First-principles data

r²SCAN+rVV10 shifted to the HSE06 gap predicts that Bi1 Cl6 Cs2 Li1 (space group Fm-3m) has an absorption threshold for vertical transitions at α = 10 μm⁻¹ of 4.94 eV, an α at 589 nm (direct transitions only) of 0.00 per μm and an ideal PCE at 0.5 μm absorber thickness (direct transitions only) of 0.0 %. r²SCAN shifted to the HSE06 gap predicts that Lu3Al5O12 (space group Ia-3d) has an absorption threshold for vertical transitions at α = 10 μm⁻¹ of 7.56 eV, an α at 589 nm (direct transitions only) of 0.00 per μm and an ideal PCE at 0.5 μm absorber thickness (direct transitions only) of 0.0 %.